Computed values

AcCo2Si2 (P4/nmm), (103) surface by DFT (r2SCAN) → surface energy 1.19 J/m²
triclinic In7SnCAs7S32 (P1, triclinic), (-111) facet by r2SCAN+rVV10 → surface energy 0.40 J/m²
LiPt2Zn (Fm-3m), (331) surface by DFT (r2SCAN) → surface energy 1.62 J/m²
monoclinic Si3O6S (P21, monoclinic), (001) facet by DFT (r2SCAN) (remark: may be polar) → surface energy 1.58 J/m²